First-principles data

At the PBEsol+DMFT at 600 K level, K3FeO3 (space group C2/m, No. 12) shows a relative spectral weight of the magnetic ions at the poorer edge of that gap of 31 %.
At the r2SCAN+U level, brownmillerite-type Ca2Co2O5 (space group Ima2, No. 46) shows a mass density of 4.32 g/cc and an energy above the convex hull of competing phases of 71 meV atom⁻¹.
At the hybrid DFT (HSE06) level, CaLuAlO4 (space group I4mm, No. 107) shows a calculated band gap of 5.50 eV.
According to r2SCAN+rVV10, Co2O2(SO4)·3H2O (space group P-1, No. 2) has a calculated band gap of 2.00 eV.